First-principles data

Compound & Symmetry & System & Functional & Result \\
\hline
Tl10Hg3Cl16 & I4/m & neutral Cl vacancy, site 4e at 0 0 0.1, Cl-rich & r2SCAN+rVV10 & unrelaxed E_form 2.80 eV; total moment difference (final − initial) 1 Bohr magnetons \\
MnSbS₂Cl & Pnma & - & r2SCAN+rVV10 & ΔH_f -0.9 eV/atom \\
In2.5Ga4.5Te10 & R32 & random alloy & r2SCAN+rVV10 & ΔH_f -0.4 eV/atom \\
Ge₃Si(101) surface & P4̄m2 & terminated by half a layer of Ge, with GeSi beneath, from the bulk band edges & HSE06 & IP 5.0 eV \\